Within r2SCAN ΔSCF on r2SCAN+rVV10 geometries, a C atom (in a molecule with no bond to the surface; bonded to 3 H and Si; one of 3 alike) of intact adsorbed trimethyl(pyrrolidino)silane on α-cristobalite SiO<sub>2</sub>(101) slab with single (Q3) silanols at a coverage of 4.9 nm⁻² (coverage 0.61 × 10¹⁴ cm⁻²) (remark: its lab check passed, but had no case like this) is found to have a core-level C 1s binding energy (from the vacuum level of the adsorbate-free surface, calibrated to one measured line) of 289.62 eV.
Within DD-r2SCAN, the N interstitial (N<sub>i</sub>) in cubic diamond (carbon) (ground-state configuration in each charge state) is found to have a transition level above valence band (0/-1) of 4.27 eV, a pressure coefficient of the transition level's height above the valence band (0/-1) of 1 meV/GPa and a pressure coefficient of the transition level's depth below the conduction band (0/-1) of 4 meV/GPa.
The reaction Hf-O + H2O → Hf-OH + H-O of one molecule with one Hf-O bond in glassy Hf<sub>2</sub>Si<sub>2</sub>O<sub>5</sub>N<sub>2</sub> (local environment of one bond selected as typical: 2.11 Å long, 4 O and 2 N on the attacked Hf, 1 Si and 2 Hf on the outgoing O, whose other bonds lie at 97° and 100° to it) was studied in PBE0-D3(BJ) on r2SCAN+rVV10 geometries (remark: a learned potential made the glass; the attacked bond doesn't fully break; a higher saddle may lie on the way), where its calculated gap of the cell at Γ (at the transition state) equals 5.15 eV.
Within r2SCAN+rVV10, a Ru atom (in C5H5Ru; bonded to 5 C, and to 3 Si of the surface) of the adsorbed product of the step Si-H* + RuCp2 → Si-Ru(C5H5)* + CpH on Si(100)-(2×1) with the dangling bond of every dimer atom saturated by one H (coverage 0.85 × 10¹⁴ cm⁻²) (remark: the product may have lower forms) is found to have a shortest bond length Ru-C of 2.15 Å, a longest bond length Ru-C of 2.24 Å, a shortest bond length Ru-Si (to the surface) of 2.37 Å, a longest bond length Ru-Si (to the surface) of 2.46 Å and a height above the adsorbate-free surface's top heavy atom of 1.2 Å.